[GGA-PBEsol] Cd₃SSe₂(11-20) surface (space group P-3m1), 7.9 Å thick: mean distance to the nearest neighbour = 2.568 Å, distance between the film's outermost nuclei = 6.810 Å, shortest distance between two atoms = 2.484 Å
[GGA-PBE] NaCl-type NaBr(001) surface, 6.0 Å thick (remark: doubtful): mean distance to the nearest neighbour = 2.955 Å, shortest distance between two atoms = 2.955 Å
[GGA-PBEsol] FeCoB2 (space group Pmc21), (010) surface, 3.9 Å film: mean distance to the nearest neighbour = 1.861 Å, distance between the film's outermost nuclei = 2.784 Å, shortest distance between two atoms = 1.690 Å
[r²SCAN+D3(BJ)] BiSrS₂F (space group P4/nmm), two-dimensional crystal, 2-layer: mean distance to the nearest neighbour = 2.552 Å, height between the outermost atoms = 24.71 Å, mean spacing of the layers = 13.93 Å